First-principles data

Ca2BiScO6 (P21/c)
functional: r²SCAN shifted to the HSE06 gap
principal index of refraction at λ = 589 nm with vibration direction 24° from c: 2.08
refractive index at 589 nm in a direction 10° from the a axis: 2.09
index of refraction along b at a wavelength of 589 nm: 2.10

BaGd2Te4 (Pnma)
functional: r²SCAN+rVV10
total magnetic moment per atom: 0.00 μB per atom